{"formula": "Y5TiZn6", "sg": "Immm", "xc": "DFT-HSE06", "mean density of states in a window of roughly ±0.4 eV centred on EF [states/eV per atom]": 0.637}
{"formula": "MnPt2PdCo2", "sg": "P4mm", "xc": "SevenNet-l3i5 (machine-learned potential)", "remark": "without LO-TO splitting", "highest phonon wavenumber at q = 0 (without LO–TO splitting) [cm-1]": 335}
{"formula": "Cs2RuCl5Br", "sg": "I4mm", "case": "under uniaxial strain of +1.5% in the [100] direction", "xc": "DFT-r2SCAN", "V/N [Å^3/atom]": 31.2}
{"formula": "Pd4Cu3Sn2", "sg": "C2/m", "case": "(100) in-plane biaxial strain of +1%", "xc": "DFT-HSE06", "mean density of states in a window of roughly ±0.2 eV centred on EF [states/eV per atom]": 0.216, "ΔE vs. the undeformed cell [meV per atom]": 2.268, "average in-plane stress (σxx + σyy)/2 (tensile > 0) [GPa]": 2.322}
{"formula": "Mg6Pd8BiAs", "sg": "P2/m", "xc": "DFT-PBEsol", "V/N [Å^3/atom]": 16.1}
{"formula": "ordered Al0.5Ga0.5", "sg": "Cmcm", "xc": "SG4", "remark": "without LO-TO splitting", "highest phonon wavenumber at q = 0 (without LO–TO splitting) [cm-1]": 282}
{"formula": "Ti3Ru", "sg": "Immm", "xc": "DFT-HSE06", "calculated bandgap [eV]": 0.00}
{"formula": "RhCo3Ag3Cu", "sg": "P-4m2", "case": "(110) in-plane biaxial strain of -0.75%", "xc": "DFT-r2SCAN", "mean density of states in a window of roughly ±0.2 eV centred on EF [states/eV per atom]": 0.772, "near-EF spin polarization [%]": -66.39, "highest spin moment of any atom [μB]": 2.061}
{"formula": "Au2CdGeSe4", "sg": "Amm2", "xc": "DFT-r2SCAN", "mean density of states in a window of roughly ±0.2 eV centred on EF [states/eV per atom]": 0.386}
{"formula": "Al6Si5", "sg": "R-3c", "case": "on the lattice of Al6Ge5", "xc": "LMBJ", "average electron effective mass [m₀]": 0.28}
{"formula": "hexagonal cadmium telluride", "xc": "DFT-r2SCAN", "second-order elastic constant C13 [GPa]": 26.59, "second-order elastic constant C33 [GPa]": 69.59, "second-order elastic constant C44 [GPa]": 11.38, "ν (Hill average)": 0.346, "polycrystalline longitudinal elastic wave velocity vl [km s⁻¹]": 3.215, "polycrystalline transverse sound velocity [km s⁻¹]": 1.558, "measured": "CdTe (zincblende, F-43m): Poisson's ratio = 0.41, longitudinal speed of sound = 3.4 km/s (300 K), transverse speed of sound = 1.7 km/s (300 K)"}
{"formula": "ordered Cd0.75Zn0.25S0.75Te0.25", "sg": "P3m1", "xc": "DFT-r2SCAN", "unit-cell parameter a [Å]": 4.178, "c-axis length [Å]": 13.84, "mass per unit volume [g cm⁻³]": 4.972, "avg. NN distance rNN [Å]": 2.509, "d_min(Te–first shell) [Å]": 2.749, "longest Te bond length in the first coordination shell [Å]": 2.815}
{"formula": "TiCoCu", "sg": "I4mm", "case": "under 7.5 GPa pressure", "xc": "MACE-MPA-0 (machine-learned potential)", "V/N [Å^3/atom]": 12.5}
{"formula": "Al4TaC5", "sg": "I4/m", "xc": "DFT-PBEsol", "formation energy from the elements [eV atom⁻¹]": 0.24}
{"formula": "Ti3Rh2In3", "sg": "P-62m", "xc": "DFT (LDA)", "mean density of states in a window of roughly ±0.2 eV centred on EF [states/eV per atom]": 0.622}
{"formula": "Au7Cu2In2", "sg": "Immm", "xc": "DFT-r2SCAN", "formation energy from the elements [eV atom⁻¹]": -0.11}